Simulation summary

## monoclinic HfO2 (P21/c), F on O's site next to In on Hf's site, charge +1, spin 1/2, on the O site with 3 Hf at a mean 2.08 Å, about C1 symmetry, nucleus: Hf with 7 O at 2.04 to 2.20 Å, 2.14 Å from the atom with the most spin
PBEsol on HSE06 geometries results
remark: the isotropic part lacks core polarization
¹⁷⁷Hf Fermi contact hyperfine interaction: -13.0 MHz
axial part (A∥ − A_iso)/2 of the ¹⁷⁷Hf hyperfine tensor: -0.37 MHz